Calculated properties

perovskite-phase CaTiO$_{3}$ with Na occupying 1 of the Ca sites and Nb occupying 1 of the Ti sites in 8 formula units, P1, one SQS, σ$_{ij}$ = 0; r²SCAN+rVV10 (remark: not checked against measurements); average distance from Nb to its bonded neighbors 1.972 Å; minimum bond length around Nb 1.938 Å; Nb-site ECoN 5.9; largest Nb displacement magnitude u$_{max}$ from ideal positions 0.07 Å; largest O displacement magnitude u$_{max}$ from ideal positions 0.50 Å
perovskite BaTiO$_{3}$ with 4 K for Ba and 4 Nb for Ti per 8 formula units, single special quasi-random cell, stress-free bulk, Cc; r²SCAN+rVV10 (remark: not checked against measurements); average distance from Nb to its bonded neighbors 1.987 Å; minimum bond length around Nb 1.876 Å; Nb-site ECoN 5.8; largest Nb displacement magnitude u$_{max}$ from ideal positions 0.13 Å; largest O displacement magnitude u$_{max}$ from ideal positions 0.08 Å